Calculated properties

HSE predicts that Se substituting for As in SC16 GaAs (Pa-3) (1 in 16) has a calculated gap between the highest occupied and lowest unoccupied levels of 0.000 eV. HSE gives a neutral Rh vacancy (V_Rh) (site 1 of 4) in ZnRh9Nb2 (P4/mmm) (simulation box of 48 atoms) an electronic density of states near the Fermi level (within about 0.4 eV) of 0.551 states/eV per atom. LDA predicts that Pb substituting for Si (site 3 of 4) in SnSi7Ge8 (P-4m2) (1 in 14) (remark: doubtful: it includes the strain energy of another functional's geometry) has an energy of substitution of 0.7 eV. GGA-PBEsol predicts that Mn substituting for Cr (site 2 of 3) in Cr5B6 (Cmmm) (1 in 20) has an electronic density of states near the Fermi level (within about 0.4 eV) of 0.668 states/eV per atom, a spin polarization near the Fermi level of 2.07 %, a total magnetic moment per cell of 0.978 μ_B and a largest local spin magnetic moment μ_spin of 0.845 μ_B. rev-vdW-DF2 predicts that a two-dimensional (2D) nanosheet of Sb3AsS6 (remark: doubtful) has an ionization potential of 5.6 eV. r²SCAN gives Na2RbAs (Pmmn) (remark: doubtful) a harmonic average of the effective mass of holes over crystal directions of 1.159 m_0. GGA-PBEsol gives BaFeNiP2O8 (R3) a volume of 12 Å^3/atom. PET-OMat-S (machine-learned potential) predicts that a neutral Ni vacancy (V_Ni) (site 3 of 3) in Al6Ni5Pt (Cmmm) (36-atom supercell, referenced to the pure elements) has a ΔE_f of 0.9 eV.